[PBE] LiAgTa2Te6(010) surface (C2/m), 7.3 Å thick layer (remark: doubtful: it includes the strain energy of another functional's geometry): surface energy γ = 0.46 J/m2
[LDA] ZrGa3(100) surface (I4/mmm), 3.9 Å thick layer (remark: doubtful: it includes the strain energy of another functional's geometry): surface energy γ = 1.72 J/m2
[r²SCAN] Pb4SnSe5(11-20) surface (R-3m), 4.4 Å thick layer: electron affinity = 3.24 eV
[LDA] alpha-ZrSi(100) surface, 3.5 Å thick layer (remark: doubtful: it includes the strain energy of another functional's geometry): surface energy γ = 2.64 J/m2
[PBE0] InGaAl2Se6 (P1), Ti substituting for Al (site 1 of 2), 16.7% Ti (remark: doubtful: the step to a band edge, which was taken from another method's bands, may not hold here): calculated width of the largest electronic gap close to EF = 2.709 eV, calculated E_gap (HOMO-LUMO) = 2.709 eV
[PET-OMat-S (machine-learned potential)] In2Te5 (I4/m): formation energy = -0.24 eV atom⁻¹; vs measured: In2Te5 (phase not stated): formation enthalpy -0.2596 eV/atom (298.15 K)
[PBEsol] V2WTi(110) surface (Fm-3m), 4.3 Å thick layer: surface energy γ = 2.59 J/m2
[HSE06@PBE] CuPt-ordered GaAlAs2 (R3m), (11-20) surface, 10.0 Å film: calculated lowest direct bandgap = 1.800 eV